Calculated properties

We ran HSE06@PBE on Si₂GeO₆ (space group C222) (+1% isotropic strain within the (010) plane) and found that its theoretical direct gap E_g,dir is 6.662 eV.

When TiSrO₃ (space group Imma) (in the SrSnO₃ lattice) is calculated with HSE03, the theoretical direct gap E_g,dir is 2.757 eV. Experimentally, unstrained TiSrO3 (cubic perovskite) has a smallest direct gap of 3.75 eV (298 K, Gamma-Gamma).